TlGeTe2 (#55), (120) slab
functional: r2SCAN+rVV10
surface energy σ: 0.27 J m-2

(S4)(S6)(As4O6)2 (#8), (31-1) slab
functional: r2SCAN+rVV10
surface energy σ: 0.14 J m-2

CsTaF6 (R-3), (11-20) surface
functional: DFT (r2SCAN)
surface energy σ: 0.11 J m-2

Co5Te8 (cobalt telluride) (#164), (01-11) slab
functional: DFT (r2SCAN)
surface energy σ: 0.49 J m-2

ZnSiAs2 (P-4m2), (210) surface
functional: r2SCAN+rVV10
surface energy σ: 0.91 J m-2

Bi3Ti3O11 (Pn-3), (110) surface
functional: DFT (r2SCAN)
surface energy σ: 0.85 J m-2

MnNi4Ga3 (R-3m), (01-15) surface
functional: DFT (r2SCAN)
surface energy σ: 1.54 J m-2

Mo4RuSi3 (I4/mcm), (211) surface
functional: DFT (r2SCAN)
surface energy σ: 2.41 J m-2

Hf3Ge (hafnium germanide) (#86), (210) slab
functional: DFT (r2SCAN)
surface energy σ: 2.02 J m-2

K2Cu3Se3 (potassium copper selenide) (#12), (102) slab
functional: r2SCAN+rVV10
surface energy σ: 0.41 J m-2

intermetallic Ni2Ir2Pt (#139), (105) slab, no spin
functional: DFT-PBEsol
surface energy σ: 2.37 J m-2

L11 CoPt, (01-15) slab
functional: DFT (r2SCAN)
surface energy σ: 1.92 J m-2

Li2GeV2O8 (#81), (100) slab
functional: DFT (r2SCAN)
surface energy σ: 0.45 J m-2

Ca3HfAs2F4 (P-3m1), (0001) surface
functional: DFT (r2SCAN)
surface energy σ: 0.51 J m-2

HgTi2O5 (P-1), (1-11) surface
functional: DFT (r2SCAN)
surface energy σ: 0.43 J m-2

Pt2Ag5H4 (I4/mmm), (001) surface
functional: r2SCAN+D4
surface energy σ: 0.23 J m-2